Computed values

When SrCa3Cd4P6 in Cm is calculated with PET-OMAD-S (machine-learned potential), the formation enthalpy is -0.74 eV per atom. We ran GGA-PBEsol on ScAgSe2 in No. 19 and found that its formation enthalpy is -1.08 eV per atom. When Be3ZnTe4 in No. 215 is calculated with HSE, the formation enthalpy is -0.50 eV per atom. We ran GGA-PBEsol on Y4ScAlO9 in No. 14 and found that its formation enthalpy is -3.47 eV per atom. We ran r²SCAN on TaW3Mo4 in No. 71 and found that its formation enthalpy is -0.06 eV per atom. We ran GGA-PBEsol on BaCuAg2In in I4mm and found that its formation enthalpy is -0.13 eV per atom. We ran HSE on K2CuSb in Cmcm and found that its formation enthalpy is -0.41 eV per atom. We ran MACE-MPA-0 (machine-learned potential) on RbBa2TaO5 in No. 71 and found that its formation enthalpy is -2.79 eV per atom.